Computed values

| compound | system | method | remark | equilibrium charge state at EF = E_VBM of Ge [e] | q at EF = E_CBM of Ge [e] |
|---|---|---|---|---|---|
| V_Si near the interface of a pseudomorphic Ge film on Si(001) | Δz = 0.7 Å into Si from interface 1, bonded to 2 Ge, 2 Si | HISS | one site in one model; shallow levels aren't counted; a nearby site is lower; a lower state of another sort isn't counted | -1 | -2 |
| a Ge vacancy near the interface of HfO2 on Ge(001) | 7.5 Å into the Ge from interface 1, the upper (001) face of Ge against HfO2, at a site bonded to 4 Ge | hybrid DFT (HSE06) | one site in one model; shallow levels aren't counted; a nearby site is lower; a lower state of another sort isn't counted | 0.00 | -2 |